DFT results

[PBE] SrCo2As4 (Fddd, #70): mean atomic volume = 20.7 Å^3/atom
[PET-OMAD-S+D3(BJ) (machine-learned potential)] ScB4Al3N8 (Pm, #6): mean atomic volume = 8.6 Å^3/atom
[PBEsol] TiNi2Cu (Fm-3m, #225): heat of formation = -0.30 eV per atom
[PBE] YFe4Ge2 (Pnnm): heat of formation = -0.33 eV per atom
[HSE06] HfVTiO6 (P3m1), at 10 GPa: largest on-site spin moment = 1.122 μ_B
[rev-vdW-DF2] CdSn2GeO4 (Cm, #8), 4.5 GPa: lattice constant a = 4.760 angstrom, length of lattice vector b = 4.590 angstrom, unit cell dimension c = 10.92 angstrom, crystallographic density D_x = 6.846 g/cm³, mean distance to the closest neighbouring atom = 2.115 angstrom, shortest Cd–X distance (X in the first shell) = 2.231 angstrom
[PBEsol] InGe (F-43m, #216), 4 GPa: lattice constant a = 5.957 angstrom, crystallographic density D_x = 5.889 g/cm³, mean distance to the closest neighbouring atom = 2.580 angstrom, mean distance between the indium site and the 4 closest atoms = 2.580 angstrom
[PBEsol] calcite-type vanadium borate (R-3c, #167), -0.5% isotropic strain within the (0001) plane: electronic DOS in a window of about ±0.2 eV centered on the Fermi energy = 0.395 states/eV per atom, near-E_F spin polarization = 100 %, largest on-site spin moment = 1.892 μ_B, strain energy = 0.556 meV atom⁻¹, mean biaxial stress (tension positive) = -2.087 GPa
[MACE-MPA-0 (machine-learned potential)] Cu2GaAlO4 (C2/m, #12): isotropic shear modulus μ (Hill approximation) = 62.91 GPa, aggregate Young's modulus Y (VRH) = 165.3 GPa, ν_H = 0.314, longitudinal sound velocity v_l (polycrystalline) = 6.505 km s⁻¹, transverse acoustic velocity v_T in polycrystalline form = 3.387 km s⁻¹, Θ_D (elastic) = 509.0 K
[MACE-MPA-0 (machine-learned potential)] Zn2ScAl3O8 (R-3m, #166): elastic stiffness constant C44 = 73.61 GPa, ν_H = 0.293, longitudinal sound velocity v_l (polycrystalline) = 8.192 km s⁻¹, transverse acoustic velocity v_T in polycrystalline form = 4.429 km s⁻¹, Θ_D (elastic) = 674.5 K
[PBEsol] RuTi (Pm-3m), on the lattice of RuAl: electronic DOS in a window of about ±0.2 eV centered on the Fermi energy = 0.253 states/eV per atom, average v_F = 7.898 10⁵ m/s
[LDA] TiNbGe2Si2 (C2, #5): electronic DOS in a window of about ±0.2 eV centered on the Fermi energy = 0.284 states/eV per atom
[HSE06@PBE] SnBrI, two-dimensional structure, at the lattice parameters of PbBrI: computed E_g (direct) = 3.309 eV
[PBE] 1T-germanium diselenide (P-3m1, #164), at the lattice parameters of SnSe2: average v_F = 3.054 10⁵ m/s
[HSE06@PBE] MgZnGe2O6 (R3, #146), at the lattice parameters of MgZnSn2O6: computed E_g (direct) = 3.362 eV
[PBEsol] ordered W0.5Mo0.5O3 (Imma, #74), 1.5 GPa: mean atomic volume = 13.8 Å^3/atom